Computed values

Within r2SCAN, LiGeBO₄ (I4̄) is found to have a shear modulus of elasticity of 63 GPa and an elastic modulus of 156 GPa.
Within r2SCAN, BaSrCe₂O₆ (Pmn2₁) is found to have a shear modulus of elasticity of 52 GPa and an elastic modulus of 136 GPa.
YSbTe (Pnma) was studied in r2SCAN, where its shear modulus of elasticity equals 39 GPa and its elastic modulus equals 96 GPa.
GdB₄ (P4/mbm) was studied in PBE, where its shear modulus of elasticity equals 146 GPa and its elastic modulus equals 343 GPa. Measurements on it find a Young's modulus of 380 GPa.
Within r2SCAN, C15 NbBe₂ is found to have a shear modulus of elasticity of 109.6 GPa and an elastic modulus of 267 GPa.
Within r2SCAN, ScNbAs₂ (P6₃/mmc) (spin-unpolarized) is found to have a shear modulus of elasticity of 72 GPa and an elastic modulus of 180 GPa.
BaPa₂TiN₅ (Immm) was studied in r2SCAN, where its shear modulus of elasticity equals 99 GPa and its elastic modulus equals 253 GPa.
Within r2SCAN, LaAuSn (P6₃mc) is found to have a shear modulus of elasticity of 36 GPa and an elastic modulus of 94 GPa.
BeB2O4 (Cc) (no spin) was studied in r2SCAN, where its shear modulus of elasticity equals 170 GPa and its elastic modulus equals 412 GPa.
Within r2SCAN, NaCd₄Sb₃ (R3̄m) is found to have a shear modulus of elasticity of 15 GPa and an elastic modulus of 39 GPa.
Rb₃AgSnO₅ (P1̄) was studied in r²SCAN+rVV10, where its shear modulus of elasticity equals 15 GPa and its elastic modulus equals 40 GPa.
LiTaSiO5 (Cc) was studied in r2SCAN, where its shear modulus of elasticity equals 59 GPa and its elastic modulus equals 151 GPa.
Within r²SCAN+rVV10, PbICl (P6̄2m) is found to have a shear modulus of elasticity of 9.7 GPa and an elastic modulus of 26.9 GPa.
Within r²SCAN+rVV10, Hg₂SnSe₄ (I4̄2m) is found to have a shear modulus of elasticity of 12.6 GPa and an elastic modulus of 33.1 GPa.
Within r²SCAN+rVV10, CuZnI3 (C2221) is found to have a shear modulus of elasticity of 12 GPa and an elastic modulus of 31 GPa.
Within r2SCAN, Cr₂GaC (P6₃/mmc) is found to have a shear modulus of elasticity of 94.5 GPa and an elastic modulus of 232 GPa.
KFeS₂ (C2/c) was studied in r²SCAN+rVV10, where its shear modulus of elasticity equals 13 GPa and its elastic modulus equals 32 GPa.
Tl2Hg3Ge2Te8 (C2) was studied in r²SCAN+rVV10, where its shear modulus of elasticity equals 7 GPa and its elastic modulus equals 20 GPa.
Within r2SCAN, MgCN₂ (R3̄m) is found to have a shear modulus of elasticity of 31 GPa and an elastic modulus of 84 GPa.
Within r2SCAN, GaAl2BO6 (Pmn21) is found to have a shear modulus of elasticity of 95 GPa and an elastic modulus of 243 GPa.
Within PBE, Na₂(OH)Br (P2₁/m) is found to have a shear modulus of elasticity of 4 GPa and an elastic modulus of 12 GPa.
ErScIr4Si4 (Pmma) was studied in PBE, where its shear modulus of elasticity equals 54.7 GPa and its elastic modulus equals 150 GPa.
MoNiSi (P6̄2m) was studied in r2SCAN, where its shear modulus of elasticity equals 104.7 GPa and its elastic modulus equals 275 GPa.
LiAsF6 (R-3) was studied in r²SCAN+rVV10, where its shear modulus of elasticity equals 25 GPa and its elastic modulus equals 58 GPa.
Within r2SCAN, NaGa₄ (I4/mmm) is found to have a shear modulus of elasticity of 26 GPa and an elastic modulus of 66 GPa.
V₅Ga₂Ge (I4/mcm) (spin-unpolarized) was studied in PBE, where its shear modulus of elasticity equals 86 GPa and its elastic modulus equals 219 GPa.
Within r2SCAN, yavapaiite-type BaTi(PO₄)₂ is found to have a shear modulus of elasticity of 45.7 GPa and an elastic modulus of 112 GPa.
skutterudite RhSb₃ was studied in r²SCAN+rVV10, where its shear modulus of elasticity equals 61 GPa and its elastic modulus equals 152 GPa.
Within r2SCAN, Ru3As2P4 (Pnnm) is found to have a shear modulus of elasticity of 139 GPa and an elastic modulus of 334 GPa.
ThIF₃ (P2₁/m) was studied in r²SCAN+rVV10, where its shear modulus of elasticity equals 14.3 GPa and its elastic modulus equals 38.2 GPa.
Within r²SCAN+rVV10, K₂NiC₂ (P3̄m1) is found to have a shear modulus of elasticity of 18 GPa and an elastic modulus of 48 GPa.
RbSc2HTe2 (P4/mmm) was studied in r²SCAN+rVV10, where its shear modulus of elasticity equals 23.2 GPa and its elastic modulus equals 57 GPa.